Computed values

We ran DFT-r2SCAN on V_O + F near the Al2O3/In0.5Ga0.5As(001) interface with cation termination (0.1 Å deep in In0.5Ga0.5As, from interface 1 at its cation-terminated top (001) face bordering Al2O3) (remark: one site in one model; includes a wider rearrangement of the stack; not checked against measurements) and found that its binding energy (positive if bound) relative to interstitial F 4.3 Å into the amorphous Al2O3 (Fermi level at the VBM of In0.5Ga0.5As) is 0.47 eV, its binding energy (positive if bound) relative to interstitial F 4.3 Å into the amorphous Al2O3 (Fermi level at mid-gap of In0.5Ga0.5As) is 0.28 eV and its binding energy (positive if bound) relative to interstitial F 4.3 Å into the amorphous Al2O3 (Fermi level at the CBM of In0.5Ga0.5As) is 0.08 eV.